Simulation summary

We ran r²SCAN on GeSiO4 (P321) (P321 order with 25% unlike pairs) and found that its energy relative to the ordered P63 structure is -8.655 meV atom⁻¹.